DFT results

r2SCAN + Boltzmann transport gives ScAl(110) (CsCl type) + 0.5 ML self-adatoms (random lattice sites) (averaged over 2 independent structures, in-plane cell area 128 Å²) (remark: this method missed its lab check on pure metals; the bare face reconstructs in this cell) a 1 − p, with p the Fuchs specularity parameter (0 for specular reflection) of 0.546, a surface-scattering contribution to the resistivity–thickness product per surface, thick-film limit, averaged over current directions of 20.60 μΩ cm nm, an excess resistivity × film thickness per surface, thick-film limit, for current flow along [001] of 22.31 μΩ cm nm and an excess resistivity × film thickness per surface, thick-film limit, for current flow along [1-10] of 18.94 μΩ cm nm.

LAK + Boltzmann transport predicts that H/RuAl(100) (CsCl type, Al termination, 1 adatom/cell) (A = 142 Å² per surface cell) (remark: the same calculation in r2SCAN missed its lab check on pure metals; a wider cell would probably scatter more) has a 1 − p, with p the Fuchs specularity parameter (0 for specular reflection) of 0.032, a surface-scattering contribution to the resistivity–thickness product per surface, thick-film limit of 0.27 μΩ cm nm, a defect cross-section for diffuse scattering of 2.6 Å² and a defect-induced increase in the resistivity-thickness product, scaled to a defect density of 1 nm⁻² of 0.21 μΩ cm nm.

r2SCAN + Boltzmann transport predicts that fcc Cu(100) with one surface Cu vacancy per cell (A = 102 Å² per surface cell) (remark: this method missed its lab check) has a 1 − p, with p the Fuchs specularity parameter (0 for specular reflection) of 0.173, a surface-scattering contribution to the resistivity–thickness product per surface, thick-film limit of 1.97 μΩ cm nm, a defect cross-section for diffuse scattering of 17.0 Å² and a defect-induced increase in the resistivity-thickness product, scaled to a defect density of 1 nm⁻² of 1.94 μΩ cm nm.

r2SCAN + Boltzmann transport predicts that Al/Cu-terminated C2/m CuAl(100) with a flat, clean surface (primitive surface cell, cell with β = 125°) (remark: this method missed its lab check on pure metals) has a 1 − p, with p the Fuchs specularity parameter (0 for specular reflection) of 0.290, a surface-scattering contribution to the resistivity–thickness product per surface, thick-film limit, averaged over current directions of 5.91 μΩ cm nm, an excess resistivity × film thickness per surface, thick-film limit, for current flow along [010] of 4.54 μΩ cm nm, an excess resistivity × film thickness per surface, thick-film limit, for current flow along [001] of 7.25 μΩ cm nm, a diffuse scattering fraction 1 - p before relaxation (0 for specular scattering) of 0.257 and a resistivity increase due to surface scattering times film thickness, per surface, for thick films with specularity set to zero of 20.40 μΩ cm nm.